First-principles data

crystal & space group & case & functional & isotropic hyperfine parameter a for ¹⁷O [MHz] & ¹⁷O anisotropic hfi parameter (A∥ − a)/2 [MHz] & electric quadrupole interaction constant eQV_zz/h of O-17 [MHz] & spin density integrated over the atom's Voronoi cell [electrons] \\
\hline
monoclinic hafnium(IV) oxide & P2$_1$/c & Os substituting for Hf (OsHf), charge +1, spin 3/2, about C1 symmetry, nucleus: O with 1 Os at 1.89 Å and 2 Hf at 2.11 to 2.20 Å, 1.89 Å from the atom with the most spin & DD-PBE0 on HSE06 geometries & -4.96 & 5.59 & -4.39 & 0.193 \\